Computed values

[RPBE-D3//r²SCAN+rVV10] Si(nPr)Cl3 adsorbed on amorphous SiO2 with 4.1 F per nm², associative (non-dissociative) adsorption at 0.69 nm⁻² (remark: not checked against measurements; one small patch, and a learned potential made the glass; the surface is metastable, as it has a lower form): adsorption energy (negative if bound) = -0.55 eV